Computed values

r2SCAN meta-GGA run on a-InGaZnO4, O atom (bonded to 1 In and 3 Zn; 3.04 Å from the defect) at an O vacancy holding one H (charge +1; as H on metal; the missing O was bonded to 1 Ga and 3 Zn; nearest metals Zn at 1.8 Å, Zn at 1.9 Å, Zn at 2.6 Å, Ga at 3.0 Å and In at 3.4 Å) (remark: such values missed their lab check; a learned potential made the glass) finished: ¹⁷O quadrupole coupling C_Q (eQV_zz/h) = -2.02 MHz, asymmetry parameter of the nuclear quadrupole interaction = 0.40